First-principles data

[HSE06] ZrSiO4 (space group I41/amd), Ru on Zr's site (remark: less sure for a partly filled d or f shell; the carriers may be the host's own; a charge may not be stable; the host's gap may be too narrow): (−2/−4) transition level above the valence band = 6.06 eV, (−2/−4) transition level below the conduction band = 0.40 eV
[r²SCAN] non-crystalline In-Ga oxide of metal composition In:Ga = 1:2, Ga atom (bonded to 5 O; 3.81 Å from the defect) at an O vacancy (charge +2; the missing O was bonded to 3 Ga; nearest metals Ga at 1.8 Å, Ga at 2.1 Å, Ga at 2.8 Å, In at 3.1 Å and Ga at 3.5 Å) (remark: such values missed their lab check; a learned potential made the glass): C_Q(⁷¹Ga) = -10.1 MHz, electric field gradient asymmetry parameter = 0.85